Simulation summary

[DFT-HSE06] wurtzite GaN, vacancy–Sc defect pair (V_Ga–Sc_Ga), charge -2, spin 1/2, about C1 symmetry, nucleus: Ga with 4 N at 1.92 to 1.95 Å, 1.93 Å from the atom with the most spin (remark: the isotropic part lacks core polarization): isotropic ⁶⁹Ga hyperfine coupling a = -96.9 MHz, axial ⁶⁹Ga hyperfine coupling b (A∥ = a + 2b) = 3.21 MHz